Computed values

Within r2SCAN+rVV10, In$_{0.54}$Sn$_{0.3}$Zn$_{0.16}$O$_{1.57}$ glass (remark: a learned potential made the glass) is found to have a harmonic specific heat at 500 K of 0.436 J g⁻¹ K⁻¹ and a harmonic specific heat at 600 K of 0.449 J g⁻¹ K⁻¹.
Ge$_{18}$Sb$_{6}$Te$_{76}$ glass was studied in r2SCAN with HSE06's shift (remark: a learned potential made the glass; this method failed a lab check: Tauc gap, between like materials), where its calculated Tauc band gap equals 0.641 eV.
Within r2SCAN+rVV10, amorphous Hf48Nb22La20Ti10 oxide (remark: a learned potential made the glass) is found to have a Cahill–Pohl κ$_{min}$ at room temperature of 0.88 W/m·K, a Cahill-Pohl minimum thermal conductivity at high temperature of 0.97 W/m·K, a longitudinal sound velocity v$_{l}$ of 4.72 km s⁻¹ and a shear sound velocity of 2.48 km s⁻¹.
Au in an interstitial position in Si$_{0.4}$N$_{0.4}$O$_{0.2}$ glass (averaged over sites, Fermi level at top of valence band, gold in equilibrium with its fcc metal) was studied in r²SCAN (remark: the same calculation in HSE06 failed its lab check in oxides; a learned potential made the glass), where its formation energy of the defect with charge +2 equals 2.15 eV, its formation energy of the defect with charge +1 equals 1.53 eV, its formation energy of the defect with charge 0 equals 3.20 eV and its formation energy of the defect with charge -1 equals 4.69 eV.